Computed values

amorphous SiO2 with 4.1 F per nm², etch step (*O)2SiF2 + CF4(g) → (*O)SiF3 + *OCF3 (CF4 breaking the Si-O back bond; once the site has reacted with 1 HF), at the Si that starts bonded to F at 1.56, F at 1.57, O at 1.60 and O at 1.60 Å, whose 1.60 Å bond breaks, 1.45 nm² cell
functional: RPBE//r²SCAN+rVV10
remark: not checked against measurements; one patch of a glass that a learned potential made; one site of one small amorphous model; the surface is metastable, as it has a lower form
adsorption energy before reaction (negative if bound): 0.22 eV
reaction energy (from the separated reactants to the product): 0.50 eV
reaction energy (from the separated reactants to the product, at the best site found): 0.29 eV